{"formula": "a parallel bilayer of PtSe2 on GaSe midway between AbbA BcA and AbbA CaB stacking", "case": "sites lettered from the bottom, anions in capitals, strained to a common lattice", "xc": "HSE06-D3(BJ) on r²SCAN+rVV10 geometries", "remark": "not checked against measurements; sensitive to the layer spacing, which this method didn't relax", "energy relative to AbbA BcA stacking [meV per unit cell]": 29.18}
{"formula": "parallel bilayer of HfS2 on GaS in AbbA AbC stacking", "case": "bottom-up stacking notation, uppercase anions, strained into a commensurate 1×1 cell", "xc": "HSE06-D3(BJ) on r²SCAN+rVV10 geometries", "remark": "not checked against measurements; sensitive to the layer spacing, which this method didn't relax", "energy relative to AbbA BcA stacking [meV per unit cell]": 98.43}
{"formula": "parallel bilayer of ZrSe2 on GaSe with its upper layer shifted 5/12 of the cell's long diagonal from AbbA AbC stacking", "case": "sites lettered from the bottom, anions in capitals, strained to a common lattice, AbbA BcA is at 1/3", "xc": "r²SCAN+rVV10", "remark": "not checked against measurements", "energy relative to AbbA BcA stacking [meV per unit cell]": 9.98, "interlayer spacing between the facing atomic planes [Å]": 3.249, "electrostatic potential step (vacuum above minus below) [mV]": -85.5}
{"formula": "parallel bilayer of ZrS2 on GaSe with its upper layer shifted 5/6 of the cell's long diagonal from AbbA AbC stacking", "case": "sites lettered from the bottom, anions in capitals, strained to a common lattice, AbbA BcA is at 1/3", "xc": "r²SCAN+rVV10", "remark": "not checked against measurements", "energy relative to AbbA BcA stacking [meV per unit cell]": 45.73, "interlayer spacing between the facing atomic planes [Å]": 3.497, "electrostatic potential step (vacuum above minus below) [mV]": -99.7}